DFT results

Crystal	Symmetry	Case	Theory	Result	expt.
MgZn2In4Al3SnSbN12	P1, no. 1	-	r2SCAN meta-GGA	shear modulus 76 GPa; Young's modulus 197 GPa	-
Si3N4	C2/m, no. 12	-	r2SCAN, with faces that a learned potential relaxed and DFT didn't	formation energy of a 5 nm particle, from slabs that a learned potential relaxed and DFT didn't -0.980 eV per atom	-
In9Sn7PTe15(02-21)	R-3m, no. 166	-	r2SCAN+rVV10	surface energy 0.4 J/m2	-
Tl2CaSe2	Ibam, no. 72	-	rev-vdW-DF2	formation energy -0.9 eV/atom	-
Ba2IrSi3	P6/mmm, no. 191	-	r2SCAN meta-GGA	net magnetic moment 0.0 μB/atom	-
Mg6GeSe8	Fm-3m, no. 225	-	r2SCAN meta-GGA	shear modulus 39 GPa; Young's modulus 95 GPa	-
Ba3BiO5	Cm, no. 8	-	r2SCAN+rVV10	density 6.90 g/cm³; energy above competing phases 20 meV/atom; cohesive energy 5.01 eV/atom	-
Be3TaN3	P-6m2	-	r2SCAN meta-GGA	density 7.45 g/cm³; energy above competing phases 98 meV/atom; cohesive energy 5.98 eV/atom	-
LiUN2	I41/amd, no. 141	-	HSE06 hybrid DFT	calculated band gap 2.2 eV	-
BaSiF6(11-20)	R-3m, no. 166	-	r2SCAN+rVV10	ionization energy 9.1 eV	-
La6CrO12	R-3, no. 148	-	r2SCAN, with faces that a learned potential relaxed and DFT didn't	formation energy of a 5 nm particle, from slabs that a learned potential relaxed and DFT didn't -3.154 eV per atom	-
Li9W11N20	C2/m, no. 12	-	r2SCAN meta-GGA	bulk modulus 209 GPa	-
MgBe4Te5	Cmc21	-	r2SCAN+rVV10	density 4.77 g/cm³; energy above competing phases 35 meV/atom; cohesive energy 3.53 eV/atom	-
YAlSb	P4/nmm	-	r2SCAN meta-GGA	bulk modulus 58 GPa	-
CsAlTe2	C2/c, no. 15	-	G₀W₀@r2SCAN	calculated excess of the least direct gap over the band gap by G0W0, before the exciton 0.29 eV	-
HfTi2O6	C2/m, no. 12	-	r2SCAN+rVV10	formation energy -3.5 eV/atom	-
MgHg4SeS4	I-4	-	r2SCAN+rVV10	calculated band gap 0.5 eV	-
Cs3Sc2H9	R-3c, no. 167	-	r2SCAN meta-GGA	bulk modulus 13 GPa	-
NiP(710)	Cmc21, no. 36	spin-paired calculation	r2SCAN meta-GGA	surface energy 1.1 J/m2	-
AgMn2InTe4	I-42m, no. 121	-	r2SCAN+rVV10	shear modulus 12 GPa; Young's modulus 34 GPa	-
PbNi19O20	P4/nmm, no. 129	-	r2SCAN+U	largest atomic moment 1.66 μB; magnetisation 0.00 T; lead of parallel spins over the best other order -108 meV per magnetic atom	-
KHf2Ti2N5	C2/m, no. 12	-	DFT (PBEsol)	bulk modulus 187 GPa	-
Sr2BeTiO5	Imma	-	HSE06 hybrid DFT	calculated least direct gap 3.26 eV	-
α-GeS	-	-	DD-r2SCANH with spin-orbit coupling	calculated band gap 1.7 eV	band gap = 1.7 eV (approximate value)